First-principles data

| compound | case | functional | remark | shift in the out-of-plane dipole per cell relative to the pre-step surface (positive toward vacuum, after reaction and loss of any volatile product) [e Å] |
|---|---|---|---|---|
| Cl-terminated Si₀.₅Ge₀.₅(100)-(2×1) with one Cl per dimer atom | etch step (*Si)2SiCl2 + H(g) → (*Si)SiHCl2 + *Si• (H• breaking the Si-Si back bond; once the site has reacted with 1 Cl2), at a site with one Si that starts bonded to Cl at 2.04, Cl at 2.06, Si at 2.33 and Si at 2.33 Å, whose 2.33 Å bond breaks, 1.22 nm² cell | r2SCAN+rVV10 | includes the strain of a crowded layer; one random arrangement of the alloy | 0.06 |